DFT results

Calculations on COS on a distorted clean cubic TaN(100) surface (coverage 0.65 × 10¹⁴ cm⁻², molecular state) with rev-vdW-DF2 (remark: the thin slab distorts; the surface is metastable, as it has a lower form; a bond of the surface opens) yield a shortest bond from adsorbate O to surface Ta of 1.95 Å.